## buckled-dimer Si₀.₅Ge₀.₅(100)p(2×2) surface without adsorbates, surface Si atom (bonded to Si and 2 Ge, and to F of the adsorbate; 0.5 Å below the adsorbate-free surface's top heavy atom; one of 2 alike) beside reacted ClF3 (split into Cl (on Ge) and 3 × F (on Si)), coverage 0.82 per nm²
r²SCAN+rVV10 results
remark: one random arrangement of the alloy; other products may be lower
r(Si-Si): 2.35 angstrom
minimum bond distance r_min(Si–Ge): 2.40 angstrom
largest bond length d(Si–Ge): 2.45 angstrom
distance from surface Si to the bonded F atom of the adsorbate: 1.60 angstrom